{"formula": "a-In-Ga-O (cation ratio In:Ga = 1:1)", "case": "O atom (bonded to 3 Ga; 1.54 Å from the defect) at interstitial H (charge -1; as a hydroxyl; nearest metals Ga at 2.3 Å, Ga at 2.6 Å, In at 2.6 Å, Ga at 2.7 Å and In at 2.7 Å)", "xc": "DFT-r2SCAN", "remark": "not checked against measurements; a learned potential made the glass; metals trap two of the electrons, and in HSE06 such forms are almost never as stable as charge +1; includes a lasting rearrangement of the glass; without the cell's charged background, about 0.2 eV higher per unit of positive charge; with the core hole its sign may differ", "initial-state O 1s binding-energy shift (relative to its element's mean in the defect-free film) [eV]": 0.46, "initial-state O 1s binding-energy shift (relative to the same atom without the defect) [eV]": 0.30}
{"formula": "a-In–Ga–Zn–O with cation ratio In:Ga:Zn = 2:3:1", "case": "O atom (bonded to 2 Ga and 1 Zn; 3.53 Å from the defect) at interstitial H (charge -1; as H on metal; nearest metals Ga at 1.7 Å, Zn at 1.8 Å, Ga at 2.7 Å, Ga at 3.1 Å and In at 3.2 Å)", "xc": "DFT-r2SCAN", "remark": "not checked against measurements; a learned potential made the glass; usually not the lowest form at this charge; without the cell's charged background, about 0.2 eV higher per unit of positive charge; with the core hole its sign may differ", "initial-state O 1s binding-energy shift (relative to its element's mean in the defect-free film) [eV]": -0.09, "initial-state O 1s binding-energy shift (relative to the same atom without the defect) [eV]": 0.09}
{"formula": "amorphous In-Ga-Zn oxide (In:Ga:Zn = 2:1:1)", "case": "O atom (bonded to 2 In, 1 Ga and 1 Zn; 2.74 Å from the defect) at interstitial H (charge -1; as a hydroxyl; nearest metals Ga at 2.2 Å, Zn at 2.3 Å, In at 2.4 Å, In at 3.0 Å and In at 3.0 Å)", "xc": "DFT-r2SCAN", "remark": "not checked against measurements; a learned potential made the glass; it may ionize in a larger cell; metals trap two of the electrons, and in HSE06 such forms are almost never as stable as charge +1; without the cell's charged background, about 0.2 eV higher per unit of positive charge; with the core hole its sign may differ", "initial-state O 1s binding-energy shift (relative to its element's mean in the defect-free film) [eV]": -0.32, "initial-state O 1s binding-energy shift (relative to the same atom without the defect) [eV]": -0.14}
{"formula": "amorphous InGaZnO4 (cooled at 270 K/ps)", "case": "O atom (neighbours Ga at 1.91 Å (which has 5 O), Ga at 1.91 Å (5 O), In at 2.20 Å (5 O); 3.59 Å from the defect) at an O vacancy with one H 3.6 Å away (charge -1; as H on metal; the missing O was bonded to 2 In and 1 Ga; the metals nearest to the vacant site are Zn at 1.5 Å, In at 1.9 Å, Zn at 2.1 Å, Zn at 2.6 Å and Ga at 3.0 Å)", "xc": "DFT-r2SCAN", "remark": "not checked against measurements; a learned potential made the glass; metals trap two of the electrons, and in HSE06 such forms are almost never as stable as charge +1; includes a lasting rearrangement of the glass; without the cell's charged background, about 0.2 eV higher per unit of positive charge; with the core hole its sign may differ", "initial-state O 1s binding-energy shift (relative to its element's mean in the defect-free film) [eV]": -0.28, "initial-state O 1s binding-energy shift (relative to the same atom without the defect) [eV]": -0.56}
{"formula": "a-Ga-Zn-O (cation ratio Ga:Zn = 1:1)", "case": "O atom (bonded to 1 Ga and 2 Zn; to 2 Ga and 2 Zn without the defect; 3.27 Å from the defect) at an O vacancy holding one H (charge +1; as H on metal; the missing O was bonded to 1 Ga and 2 Zn; nearest metals Ga at 1.7 Å, Zn at 2.0 Å, Zn at 2.2 Å, Zn at 2.9 Å and Zn at 3.8 Å)", "xc": "DFT-r2SCAN", "remark": "not checked against measurements; a learned potential made the glass; without the cell's charged background, about 0.2 eV higher per unit of positive charge; with the core hole its sign may differ", "initial-state O 1s binding-energy shift (relative to its element's mean in the defect-free film) [eV]": 0.09, "initial-state O 1s binding-energy shift (relative to the same atom without the defect) [eV]": 0.23}
{"formula": "a-In–Ga–Zn–O with cation ratio In:Ga:Zn = 1:3:2", "case": "O atom (bonded to 1 Ga and 3 Zn; 2.76 Å from the defect) at interstitial H (charge -1; as a hydroxyl; nearest metals Zn at 2.4 Å, Ga at 2.4 Å, In at 2.7 Å, Zn at 2.8 Å and Zn at 2.8 Å)", "xc": "DFT-r2SCAN", "remark": "not checked against measurements; a learned potential made the glass; metals trap two of the electrons, and in HSE06 such forms are almost never as stable as charge +1; without the cell's charged background, about 0.2 eV higher per unit of positive charge; with the core hole its sign may differ", "initial-state O 1s binding-energy shift (relative to its element's mean in the defect-free film) [eV]": 0.33, "initial-state O 1s binding-energy shift (relative to the same atom without the defect) [eV]": 0.03}
{"formula": "amorphous In-Ga oxide (In:Ga = 1:5)", "case": "O atom (neighbours Ga at 1.79 Å (which has 4 O), In at 2.00 Å (4 O); 2.5 Å from the defect) at an O vacancy (charge +2; the missing O was bonded to 4 Ga; nearest metals Ga at 2.2 Å, Ga at 2.3 Å, Ga at 3.1 Å, Ga at 3.1 Å and Ga at 3.1 Å)", "xc": "DFT-r2SCAN", "remark": "not checked against measurements; a learned potential made the glass; includes a lasting rearrangement of the glass; without the cell's charged background, about 0.2 eV higher per unit of positive charge; with the core hole its sign may differ", "initial-state O 1s binding-energy shift (relative to its element's mean in the defect-free film) [eV]": -0.78, "initial-state O 1s binding-energy shift (relative to the same atom without the defect) [eV]": -1.10}
{"formula": "amorphous Ga-Zn oxide (Ga:Zn = 2:1)", "case": "O atom (bonded to 2 Ga and 2 Zn; to 2 Ga and 1 Zn without the defect; 2.64 Å from the defect) at interstitial H (charge -1; as H on metal; nearest metals Ga at 1.6 Å, Ga at 2.5 Å, Zn at 2.6 Å, Ga at 2.9 Å and Ga at 3.1 Å)", "xc": "DFT-r2SCAN", "remark": "not checked against measurements; a learned potential made the glass; usually not the lowest form at this charge; without the cell's charged background, about 0.2 eV higher per unit of positive charge; with the core hole its sign may differ", "initial-state O 1s binding-energy shift (relative to its element's mean in the defect-free film) [eV]": -0.52, "initial-state O 1s binding-energy shift (relative to the same atom without the defect) [eV]": -0.33}
{"formula": "a-In–Ga–Zn–O with cation ratio In:Ga:Zn = 1:3:6", "case": "O atom (neighbours Zn at 1.95 Å (which has 4 O), In at 2.11 Å (6 O), In at 2.13 Å (5 O)), defect-free, quenched sample 7", "xc": "DFT-r2SCAN", "remark": "not checked against measurements; a learned potential made the glass", "initial-state O 1s binding-energy shift (relative to its element's mean in the defect-free film) [eV]": -0.92}
{"formula": "a-In–Ga–Zn–O with cation ratio In:Ga:Zn = 1:1:2", "case": "O atom (bonded to 2 In and 1 Zn; to 3 In and 1 Zn without the defect; 2.65 Å from the defect) at two interstitial H from a split H2 (charge 0; as one H on metal and a hydroxyl; the metals nearest to either H are Zn at 1.6 Å, Zn at 2.5 Å, In at 2.6 Å, In at 2.6 Å and In at 2.8 Å)", "xc": "DFT-r2SCAN", "remark": "not checked against measurements; a learned potential made the glass; with the core hole its sign may differ", "initial-state O 1s binding-energy shift (relative to its element's mean in the defect-free film) [eV]": -0.28, "initial-state O 1s binding-energy shift (relative to the same atom without the defect) [eV]": -0.08}
{"formula": "amorphous In-Ga oxide (In:Ga = 2:1)", "case": "O atom (bonded to 3 In and 1 Ga; 2.79 Å from the defect) at an O vacancy with one H 2.8 Å away (charge -1; as H on metal; the missing O was bonded to 2 In and 2 Ga; the metals nearest to the vacant site are In at 1.8 Å, Ga at 1.9 Å, In at 2.2 Å, Ga at 2.5 Å and Ga at 3.6 Å)", "xc": "DFT-r2SCAN", "remark": "not checked against measurements; a learned potential made the glass; metals trap two of the electrons, and in HSE06 such forms are almost never as stable as charge +1; includes a lasting rearrangement of the glass; without the cell's charged background, about 0.2 eV higher per unit of positive charge; with the core hole its sign may differ", "initial-state O 1s binding-energy shift (relative to its element's mean in the defect-free film) [eV]": 0.18, "initial-state O 1s binding-energy shift (relative to the same atom without the defect) [eV]": 0.11}
{"formula": "amorphous In-Ga-Zn oxide (In:Ga:Zn = 1:4:1)", "case": "O atom (bonded to 3 Ga and 1 Zn; 3.77 Å from the defect) at an O vacancy holding two H (charge +2; as one H on metal and a hydroxyl; the missing O was bonded to 2 Ga and 1 Zn; nearest metals Ga at 1.8 Å, Ga at 1.9 Å, Zn at 2.6 Å, Ga at 2.9 Å and Ga at 3.7 Å)", "xc": "DFT-r2SCAN", "remark": "not checked against measurements; a learned potential made the glass; without the cell's charged background, about 0.2 eV higher per unit of positive charge; with the core hole its sign may differ", "initial-state O 1s binding-energy shift (relative to its element's mean in the defect-free film) [eV]": 0.25, "initial-state O 1s binding-energy shift (relative to the same atom without the defect) [eV]": 0.12}
{"formula": "a-In-Ga-O (cation ratio In:Ga = 3:1)", "case": "O atom (bonded to 3 In and 1 Ga; to 2 In and 1 Ga without the defect; 3.54 Å from the defect) at interstitial H (charge +1; as a hydroxyl; nearest metals Ga at 2.5 Å, In at 2.5 Å, Ga at 2.7 Å, In at 2.7 Å and Ga at 3.0 Å)", "xc": "DFT-r2SCAN", "remark": "not checked against measurements; a learned potential made the glass; includes a lasting rearrangement of the glass; without the cell's charged background, about 0.2 eV higher per unit of positive charge; with the core hole its sign may differ", "initial-state O 1s binding-energy shift (relative to its element's mean in the defect-free film) [eV]": 0.35, "initial-state O 1s binding-energy shift (relative to the same atom without the defect) [eV]": 0.67}
{"formula": "amorphous Ga-Zn oxide (Ga:Zn = 1:2)", "case": "O atom (bonded to 1 Ga and 2 Zn; 2.78 Å from the defect) at an O vacancy (charge 0; the missing O was bonded to 1 Ga and 3 Zn; nearest metals Zn at 1.4 Å, Ga at 1.7 Å, Zn at 1.9 Å, Zn at 2.4 Å and Zn at 3.4 Å)", "xc": "DFT-r2SCAN", "remark": "not checked against measurements; a learned potential made the glass; with the core hole its sign may differ", "initial-state O 1s binding-energy shift (relative to its element's mean in the defect-free film) [eV]": -0.27, "initial-state O 1s binding-energy shift (relative to the same atom without the defect) [eV]": -0.15}
{"formula": "a-In-Ga-O (cation ratio In:Ga = 1:2)", "case": "O atom (bonded to 3 Ga; 3.09 Å from the defect) at interstitial H (charge +1; as a hydroxyl; nearest metals Ga at 2.3 Å, Ga at 2.5 Å, Ga at 2.6 Å, In at 2.8 Å and In at 2.9 Å)", "xc": "DFT-r2SCAN", "remark": "not checked against measurements; a learned potential made the glass; without the cell's charged background, about 0.2 eV higher per unit of positive charge; with the core hole its sign may differ", "initial-state O 1s binding-energy shift (relative to its element's mean in the defect-free film) [eV]": 0.19, "initial-state O 1s binding-energy shift (relative to the same atom without the defect) [eV]": 0.15}
{"formula": "a-In-Zn-O (cation ratio In:Zn = 5:1)", "case": "O atom (bonded to 3 In; 2.90 Å from the defect) at an O vacancy holding one H (charge +1; as H on metal; the missing O was bonded to 4 In; nearest metals In at 2.0 Å, In at 2.4 Å, In at 2.5 Å, In at 2.7 Å and Zn at 3.1 Å)", "xc": "DFT-r2SCAN", "remark": "not checked against measurements; a learned potential made the glass; without the cell's charged background, about 0.2 eV higher per unit of positive charge; with the core hole its sign may differ", "initial-state O 1s binding-energy shift (relative to its element's mean in the defect-free film) [eV]": 0.11, "initial-state O 1s binding-energy shift (relative to the same atom without the defect) [eV]": 0.27}